{"formula": "ordered W0.5Mo0.5Al5", "sg": "P312", "case": "Zn incorporated on the Al sublattice (site 1 of 5), 3.33% Zn doping", "xc": "PBEsol", "density of states within about 0.4 eV of the Fermi level [states/eV per atom]": 0.208}
{"formula": "TiCoSi", "sg": "Pnma", "xc": "LDA", "density of states within about 0.4 eV of the Fermi level [states/eV per atom]": 0.770}